DFT results

## WP2 (space group Cmc21), S substituting for P (4-fold site), 1 in 24
DFT (PBEsol) results
energy of substitution: 0.29 eV

## ZrNbCN(11$\bar{2}$0) surface (space group P3m1, No. 156), d$_{slab}$ = 6.2 Å
PET-OMAD-S (machine-learned potential) results
γ$_{surf}$: 3.00 J m⁻²

## LiZnSb (space group P63mc), (11-20) surface, 4.3 Å film
DFT-LDA results
average distance from each atom to its closest neighbor: 2.576 Å
film thickness (nucleus to nucleus): 2.501 Å
min. internuclear distance: 2.574 Å

## Sc$_{2}$GeHfO$_{7}$ (space group Cm, No. 8)
r²SCAN+rVV10 results
calculated E$_{g}$^dir: 5.161 eV

## SnSi$_{2}$Ge$_{3}$ (space group P3m1, No. 156), neutral antisite silicon on the tin sublattice ($\mathrm{Si_{Sn}}$), periodic cell with 24 atoms
DFT (PBE) results
density of states within about 0.4 eV of the Fermi energy: 0.074 states/eV per atom

## Sb$_{4}$Se$_{3}$Te$_{3}$(010) surface (space group C2/m, No. 12), d$_{slab}$ = 4.1 Å
DFT (PBE) results
remark: doubtful: it includes the strain energy of another functional's geometry
γ$_{surf}$: 0.15 J m⁻²

## MgHgSeTe (space group R3m)
DFT (PBEsol) results
elastic stiffness constant C$_{13}$: 27.51 GPa
elastic stiffness constant C$_{33}$: 60.83 GPa
elastic stiffness constant C$_{44}$: 11.17 GPa
ν$_{H}$: 0.354

## CrPS$_{4}$ (space group C2/m, No. 12), sheet, 2-layer
rev-vdW-DF2 results
largest local magnetic moment (spin contribution): 2.777 μB